DFT results

compound & space group & system & theory & remark & result \\
\hline
HfTa$_{2}$Fe$_{3}$ intermetallic & P4/mmm, No. 123 & - & HSE06 hybrid DFT & - & net magnetization 0.62 Bohr magnetons per atom \\
Na2HgSnSSe3 & Cm, No. 8 & - & rev-vdW-DF2 & doubtful: it includes the strain energy of another functional's geometry & formation energy -0.62 eV per atom \\
Hf$_{2}$NbSnS$_{8}$ (hafnium niobium tin sulfide) & P2/m, No. 10 & uniaxial [001] strain of +2% & DFT-LDA & - & DOS within ~0.4 eV of E$_{F}$ 0.274 states/eV per atom \\
Pd4Co4Si3Ge & I4mm & - & r2SCAN meta-GGA & - & frequency of the lowest Γ-point optical mode (negative values denote imaginary frequencies) 70.47 cm^-1 \\
W5TiNi2 & P-4m2 & - & PET-OMat-S (machine-learned potential) & - & C$_{44}$ 69.53 GPa; isotropic Poisson ratio (VRH) 0.322; longitudinal wave speed c$_{L}$ in a polycrystal 5.016 km/s; shear sound speed (polycrystalline) 2.569 km/s; θ$_{D}$ from the mean sound velocity 348.5 K \\
ZrNi2Si5 & I4/mmm & - & r2SCAN meta-GGA & - & formation energy -0.16 eV per atom \\
W$_{2}$PtAl$_{3}$ intermetallic & R$\bar{3}$m, No. 166 & - & PBEsol+SOC & - & mean atomic volume 14.5 Å³/atom \\
ordered Cu$_{4}$Sn$_{0.5}$Ge$_{0.5}$ & P422, No. 89 & uniaxial [110] strain of -0.5% & HSE06 hybrid DFT & - & DOS within ~0.2 eV of E$_{F}$ 0.168 states/eV per atom; strain energy 0.157 meV atom⁻¹; uniaxial stress σ (positive in tension) -0.532 GPa \\